Computed values

With HSE06 on r²SCAN+rVV10 geometries, we obtain for polar orthorhombic ZrO2 (space group Pca2_1) with 12.5% of the cations replaced by La and 12.5% by Ta (stress-free, one quasi-random Zr24La4Ta4O64 cell) (remark: not checked against measurements; the polar phase is strongly distorted) a computed Eg (counting any defect levels) of 5.23 eV. With LAK on r²SCAN geometries, we obtain for an O atom (bonded to 1 In, 1 Ga and 1 Zn at 1.82 to 2.13 Å) in amorphous InGaZnO4 (cooled at 3 K/ps) (defect-free, quenched sample 3) (remark: such values missed their lab check; a learned potential made the glass) a ¹⁷O NMR quadrupolar coupling parameter C_Q of 4.26 MHz. Calculations on interstitial O in non-crystalline Ga-Zn oxide of metal ratio Ga:Zn = 5:1 (at a site where it rests at charge 0 as a peroxide ion, with O bonded to Ga at 2.06 Å, Ga at 2.07 Å, and O bonded to Ga at 1.93 Å, Ga at 2.06 Å, Fermi level at the conduction band minimum, against ½O2) with DD-PBE0 (remark: a learned potential made the glass; not checked against measurements, and a related check on crystals missed; a single hole may be bound too weakly; one site in one model) yield a charged-state formation energy (q = -1) of -0.84 eV. Calculations on the reaction Ti(CH3CH(CH3)O)4(g) + 2 Al(N(CH3)2)3(g) → TiAl2(s) + 4 CH3CHCH2(g) + 2 CH3NCH2(g) + 4 HCN(g) + 4 CO(g) + 13 H2(g) with r²SCAN+rVV10//rev-vdW-DF2 (remark: this method missed its lab check, putting depositions too far uphill) yield a reaction energy (electronic) of 28.31 eV, a reaction Gibbs energy at 200 °C with all gaseous species at partial pressures of 1 bar of 8.21 eV, a reaction Gibbs energy at 300 °C with all gaseous species at partial pressures of 1 bar of 4.79 eV and a reaction Gibbs energy at 400 °C with all gaseous species at partial pressures of 1 bar of 1.36 eV. Calculations on β-Ga2O3 (C2/m) containing Mo_Ga defects at 6.3×10²⁰ cm⁻³ (1.67% of all Ga sites) (periodic array of neutral dopants, site beside 6 O, at the undoped r2SCAN lattice, no spin-orbit coupling) with r2SCAN meta-GGA (remark: not checked against measurements) yield a computed mean energy of the lowest majority-spin impurity band in the gap (above the valence band edge) of 2.27 eV, a computed bottom of the lowest majority-spin impurity band in the gap (above the valence band edge) of 2.27 eV, a computed top of the lowest majority-spin impurity band in the gap (above the valence band edge) of 2.27 eV, a filling fraction of the lowest in-gap impurity band in the majority spin channel of 100 %, a share on Mo of the lowest majority-spin impurity band in the gap of 82 % and a share on Mo's neighbors of the lowest majority-spin impurity band in the gap of 9 %. With HSE06-D3(BJ)//r²SCAN+rVV10 with a ωB97M-V cluster correction, we obtain for the reaction Cl* + H* → HCl(g) (recombinative desorption) with one atom from each of two neighbouring top atoms that aren't dimerised (GeH-Cl and GeH-H) on otherwise H-covered Si(001)-2×1, with its top three layers of Ge (2.36 nm² cell) (remark: not checked against measurements) a reaction energy with products at infinite separation of 0.54 eV, a reaction energy, final state = products on the surface before desorption of 0.39 eV and a ΔE_des of the gaseous product of 0.15 eV. Calculations on an intermediate of the gas-phase ligand exchange Rh(CH2CHCHCH2)Cp + AlH3 → RhH(CH2CHCHCH2) + AlH2Cp (singlet, with both the old and the new bonds) with ωB97X-D3(BJ) yield a Rh-C internuclear distance for the bond broken in going from reactants to products of 2.49 Å, a Rh-C MBO (bond broken on reaction) of 0.50, an Al-H internuclear distance for the bond broken in going from reactants to products of 1.79 Å, an Al-H MBO (bond broken on reaction) of 0.51, a d(Rh–H) for the bond formed by the reaction of 1.71 Å and a Mayer bond order of the Rh–H bond formed in the reaction of 0.43. Calculations on diffusion of interstitial Li in α-Ge (path: the lowest for long-range travel, charge +1) with r2SCAN meta-GGA (remark: this method missed its lab check) yield a migration volume ΔVm = ∂Em/∂P of 3.0 Å3, a ∂Em/∂ε_biax in the (001) plane, tensile strain positive of -18 meV/%, a lowest (signed) strain coefficient of the migration energy among orientations, under uniaxial tension along [110] of -17 meV/% and a highest change in migration barrier per unit tensile strain over all orientations, uniaxial stress along [110] of 0 meV/%. With r2SCAN meta-GGA, we obtain for a C substitutional on O paired with K at an interstitial site (C_{O}–K_{i}) in quartz (SiO2) (P3221, no. 154) (charge +1, C1 symmetry, atom: the defect's C, with 2 Si and 1 K as neighbours) a maximum eigenvalue of the atom's 3×3 on-site Hessian block (all other atoms frozen) of 39.4 eV/Å², an intermediate principal value of the onsite force-constant tensor Φii (all other atoms clamped) of 8.58 eV/Å² and an on-site force constant along the softest direction (all other atoms fixed) of 6.51 eV/Å². Calculations on the gas-phase dissociation SiH2(NHtBu) → SiH2 + NHtBu with ωB97M-V//ωB97X-D3(BJ) (remark: not checked against measurements) yield a D_0 of 3.12 eV. With r2SCAN meta-GGA, we obtain for a free-standing 1.1 nm thick (100) film of CoSi (P213, no. 198) (20 atomic layers, both faces Co/Si-terminated and cut 0.87 Å above the next Co/Si layer, with 5.2 F atoms/nm² adsorbed in an ordered layer on the top face, 300 K, current along the more conductive in-plane <100> axis, by projection on atomic spheres) (remark: magnetic here, unlike the bulk, perhaps spuriously; functionals differ widely on its moments) a ballistic conductance projected onto layer 12 from the top (Co), normalised to the total of 8.2 %, a ballistic conductance projected onto layer 13 from the top (Co), normalised to the total of 8.8 %, a ballistic conductance projected onto layer 14 from the top (Si), normalised to the total of 0.8 %, a ballistic conductance projected onto layer 15 from the top (Si), normalised to the total of 0.5 %, a ballistic conductance projected onto layer 16 from the top (Co), normalised to the total of 8.0 % and a ballistic conductance projected onto layer 17 from the top (Co), normalised to the total of 14.7 %. With PBE0-D3(BJ)//ωB97X-D3(BJ), we obtain for the gas-phase dissociative ionization e⁻ + BiH → Bi⁺ + H + 2 e⁻ (remark: not checked against measurements; an atom's spin-orbit lowering may be too small) a thermochemical threshold at 0 K of 9.54 eV. Calculations on a near-interface O vacancy with added NH, for a-HfO2 on a-InGaZn4O7 (0.6 Å into the amorphous InGaZn4O7 from interface 1) with HSE06 hybrid DFT (remark: one site in one model; the passivant doesn't stay bonded at the defect; includes a wider rearrangement of the stack; this method missed its lab check) yield a trap energy ET − EV for the +4/0 transition, with respect to the a-InGaZn4O7 valence band of 1.45 eV. Calculations on L10 TiAl(111) with a flat, clean surface (111 Å² surface cell) with PBEsol + Boltzmann transport (remark: the same calculation in r2SCAN missed its lab check on pure metals) yield a diffuse scattering fraction 1 - p (0 for specular scattering) of 0.845, a one surface's contribution to (ρ − ρ0)d in a thick film, averaged over all current directions of 15.00 μΩ cm nm, a Δρ·d per surface, thick-film limit, I ∥ [1-10] of 12.77 μΩ cm nm, a Δρ·d per surface, thick-film limit, I ∥ [11-2] of 17.23 μΩ cm nm, a 1 - p, unrelaxed (0 for a specular surface) of 0.821 and a surface-scattering contribution to the resistivity–thickness product per surface, thick-film limit, for fully diffuse scattering (p = 0) of 17.76 μΩ cm nm. Calculations on Ge–Ge bond scission by aqueous OH⁻ in Ge(GeH3)(SiH3)(OH)-GeH3 (SiGe cluster model) (3 further explicit waters, etchant at 1 mol/L, associative path) with PBE0-D3(BJ)/SMD//B3LYP-D4 (remark: this method missed its lab check) yield a Gibbs free energy of the reactant complex relative to the separated reactants at 25 °C of 8.6 kJ/mol, a first transition-state free energy with respect to infinitely separated reactants (germanium–oxygen bond formation and hydrogen transfer, 25 °C) of 36.5 kJ/mol, a Gibbs free energy of the first intermediate (adduct) relative to the separated reactants at 25 °C of 38.1 kJ/mol, a relative Gibbs energy of TS2 (Ge-Ge cleavage, 25 °C, separated reactants = 0) of 72.7 kJ/mol, a ΔG(IM2) relative to isolated reactants (bond cleaved, new group on central atom, T = 25 °C) of 60.7 kJ/mol and a ΔG(TS3, H transfer) vs. separated reactants at 25 °C of 81.6 kJ/mol. Calculations on a free-standing (011) slab of polar orthorhombic (Pca21) HfO2 with 8 cation layers (polar axis c, at -1.5% biaxial strain, with 1 × (OH⁻ added on the positive face and H⁺ added on the negative face) per 36 Å² cell) with r²SCAN+rVV10 (remark: not checked against measurements; rough, as the bare film leaves this phase) yield an adsorption energy ΔE_ads of H2O on the bare slab, normalized per pair of surface charges added (negative if stabilizing) of -1.313 eV. With r²SCAN with an RPA correction, we obtain for the coherent twin boundary on (111) in Si (Fd-3m, no. 227) (remark: not checked against measurements) a planar fault energy of 25.7 mJ/m². Calculations on a free-standing 3.11 nm thick (111) film of NiSi2 (Fm-3m, no. 225) (30 atomic layers, both faces Si-terminated and cut 0.78 Å above the next Ni layer) with PBEsol on rescaled r²SCAN geometries (remark: this method missed its lab check on elements' work functions) yield a workfunction ϕ of 4.59 eV. With r²SCAN on r²SCAN+rVV10 geometries, we obtain for a surface Ni atom (bonded to 6 Al and 3 Ni, and to S of the adsorbate; 0.2 Å below the adsorbate-free surface's top heavy atom; one of 2 alike) beside reacted SF4 (split into S (on Al and Ni), 2 × F (on Al and Ni) and 2 × F (on Al)) on bare NiAl(110) (coverage 1.08 per nm²) (remark: other products may be lower) a ground-state QTAIM charge of Ni of -1.50 e and a Ni Bader charge (core-hole state, incl. hole charge) of -0.77 e. With CCSD(T)//ωB97X-D3(BJ), we obtain for cleavage of the Hf(NH2)2–NH2 bond in gas-phase Hf(NH2)3 (remark: not checked against measurements; the spin-orbit correction may lower a closed shell slightly too much) a D_0 of 4.18 eV. With rev-vdW-DF2, we obtain for CH3C(CH)CH2* on Cu(111) a d(C_ads–Cu_surf), shortest of 1.98 Å and a longest intra-adsorbate C-C bond length of 1.51 Å. With B2GP-PLYP-D3(BJ)//ωB97X-D3(BJ), we obtain for the gas-phase dissociative electron attachment e⁻ + Ta(O)Me → TaMe⁻ + O (remark: not checked against measurements) a thermochemical threshold at 0 K of 7.68 eV. Calculations on a Cr substitutional on In (CrIn) in cubic In2O3 (charge +1, spin 1, on the In site with 6 O at a mean 2.19 Å, about C2 symmetry, nucleus: O with 1 Cr at 1.91 Å and 3 In at 2.26 to 2.32 Å, 1.91 Å from the atom with the most spin, mean of 2 alike) with DD-PBE0 on HSE06 geometries yield a ¹⁷O hyperfine coupling (Axx + Ayy + Azz)/3 of 2.95 MHz, an A_dip(¹⁷O) (A∥ = A_iso + 2A_dip) of 4.78 MHz, an electric quadrupole interaction constant eQV_zz/h of O-17 of -4.23 MHz and a Voronoi spin population of the atom of -0.028 electrons. With a collision-limit estimate on r²SCAN-D4//PBE0-D3(BJ), we obtain for the gas-phase reaction SiHEt3 → SiHEt2 + Et (remark: not checked against measurements) a log10(k∞,max/s⁻¹) at 200 °C of -15.8, a log10(k∞,max/s⁻¹) at 300 °C of -9.5 and a log10(k∞,max/s⁻¹) at 400 °C of -5.0.